First-principles data

When Ce2FeCo3P4 [C222] is calculated with DFT (PBEsol), the enthalpy of mixing ΔH_mix from the I4/mmm end members CeFe2P2 and CeCo2P2 is 12.44 meV/atom, the isotropic Poisson ratio (VRH) is 0.235, the polycrystalline longitudinal sound velocity is 5.633 km s⁻¹, the polycrystalline transverse sound velocity is 3.313 km s⁻¹ and the Θ_D (elastic) is 455.6 K.